Compound & System & Theory & Remark & Quadrupole coupling C_Q of ¹⁷O [MHz] \\
\hline
low-density a-InGaZnO$_{4}$ (ρ = 4.75 g/cm³) & O atom (bonded to 2 In and 1 Zn; 3.75 Å from the defect) at an O vacancy (charge +2; the missing O was bonded to 2 In and 1 Ga; nearest metals In at 2.2 Å, Ga at 2.3 Å, Zn at 2.8 Å and In at 3.3 Å) & HSE06 on r²SCAN geometries & such values missed their lab check; a learned potential made the glass; includes a lasting rearrangement of the glass & 3.94 \\